orthorhombic Ti2O (space group Cmcm) / r²SCAN / λ at the reflectance dip: 400 nm / reflectivity at the dip: 50 %
monoclinic ordered SnSe0.75S0.25 (space group Pm) / r2SCAN+rVV10 / barycentre of the filled part of the S 3p band referenced to the valence band edge Ev: -3.21 eV
orthorhombic Ca3ZnIn2 (space group Cmmm) / r²SCAN / In NQCC (absolute value): 19.4 MHz / maximum indium nuclear quadrupole resonance (NQR) frequency: 3.23 MHz
Sr3Ag2Sn4 (space group C2/m) / r²SCAN / R at λ = 450 nm: 52 % / R at λ = 550 nm: 47 % / R at λ = 633 nm: 39 % / R at λ = 650 nm: 39 %
monoclinic C13H13NO2 (space group P2_1) / r2SCAN+rVV10 shifted to the HSE06 gap / refractive index at 589 nm for light polarized at 44° to a: 1.72 / real part of the refractive index for E ∥ b at 589 nm: 1.79 / principal refractive index at 589 nm (axis inclined 40° to c): 1.94
tetragonal MgMnTaO6 (space group P4_2nm) / r2SCAN+U / plasma frequency: 0.74 eV / Fermi-surface rms average of vF: 0.83 ×10⁵ m/s / bulk resistivity × electron mean free path: 84.4 ×10⁻¹⁶ Ω m² / lowest Drude plasma frequency: 0.23 eV / highest plasma frequency ωp in any direction: 0.89 eV / ρλ product along the best axis: 59.4 ×10⁻¹⁶ Ω m²
rhombohedral FrNi2Se3 (space group R-3m) / HSE / calculated minimum vertical gap between the valence and conduction bands: 1.06 eV / calculated band gap with SOC: 0.97 eV / calculated direct gap Eg,dir with spin-orbit coupling included: 1.01 eV
tetragonal Mn3O4 (space group I4_1/a) / r2SCAN+U / magnetic moment per atom: 0.00 Bohr magnetons per atom [expt.: Mn3O4 (body-centred tetragonal, I41/amd): saturation moment per atom 0.264 μB]
Na3ErSc2Se6 (space group C2/m) / r2SCAN shifted to the HSE06 gap / refractive index n (λ → ∞): 2.43 / clamped-ion dielectric permittivity ε(∞): 5.90 / index of refraction n for 589 nm light: 2.63 / optical birefringence (λ → ∞): 0.174 / optical anisotropy Δn (589 nm): 0.258 / direct-transition absorption onset at α = 1 × 10⁴ cm⁻¹: 3.10 eV
TiReSi (space group P-62m) / r²SCAN / interband ε2 at 3 eV: 24 / interband ε2 at 5 eV: 10
orthorhombic Zr3Rh5 (space group Cmmm) / r²SCAN / interband ε2 at 3 eV: 22 / interband ε2 at 5 eV: 15
tetragonal Hf4TiN4 (space group I4/m) / r²SCAN / magnitude of the Ti spin magnetic moment with spin-orbit coupling: 0.20 Bohr magnetons / net spin magnetic moment including spin–orbit interaction: 0.47 μB per formula unit
tetragonal Sr3SnRuO7 (space group I4mm) / r²SCAN / mean-field transition temperature TMF: 462 K / TCW: 462 K / magnon energy bandwidth: 361 meV
trigonal RbSrScCl6 (space group P-31c) / r2SCAN+rVV10 / energy separation between the two highest valence bands: 0.00 eV
orthorhombic La3CuAu2 (space group Cmmm) / r²SCAN / absorption cross section per unit volume of a small sphere in water from 400 to 700 nm: 28 μm²/μm³ / absorption cross section per unit volume of a small sphere in water from 700 to 1350 nm: 7.5 μm²/μm³
cubic RhPtP (space group F-43m) / r²SCAN / mean atoms-in-molecules (AIM) basin volume for Rh: 14.9 Å^3 / mean atoms-in-molecules (AIM) basin volume for Pt: 17.6 Å^3 / mean atoms-in-molecules (AIM) basin volume for P: 11.4 Å^3